Task: estimate the DFT (PBE) result for orthorhombic Zr-Ti-W compound ZrTiW12 [Cmmm, no. 65] (remark: doubtful: it includes the strain energy of another functional's geometry).
Answer: mixing enthalpy with respect to Fmmm TiW6 and Fmmm ZrW6 0.938 meV per atom